Q: What does PBEsol give for tetragonal ZrNbAl (P4/nmm)?
A: The reflectance at 589 nm is 49.98 %, the n(589 nm) is 3.252, the extinction coefficient at 589 nm is 2.815, the n(193 nm) is 1.490 and the extinction coefficient at 193 nm is 1.878.

Task: estimate the SCAN result for tetragonal Ta₂Pd (I4/mcm).
Answer: reflectance at 589 nm 59.75 %, n(589 nm) 3.212, extinction coefficient at 589 nm 3.766, n(193 nm) 1.696 and extinction coefficient at 193 nm 2.076

Task: estimate the PBEsol result for cubic W₃Pb (Pm3̄n).
Answer: reflectance at 589 nm 53.66 %, n(589 nm) 4.303, n(193 nm) 2.097 and extinction coefficient at 193 nm 2.250

Task: estimate the LDA result for YbPtPb2 (P4/mmm).
Answer: reflectance at 589 nm 70.02 %, n(589 nm) 2.035, extinction coefficient at 589 nm 4.235, n(193 nm) 1.292 and extinction coefficient at 193 nm 1.933